First-principles data

Formula, Symmetry, Theory, Total magnetic moment per atom [Bohr magnetons per atom]
Zn2PaI8 (zinc protactinium iodide), C2/m, r²SCAN+rVV10, 0.00
GdNb6Cl18, R-3, r²SCAN+rVV10, 0.32
Ba2HgF8, Immm, r2SCAN, 0.00
AmK4P2S8, Ibam, r²SCAN+rVV10, 0.00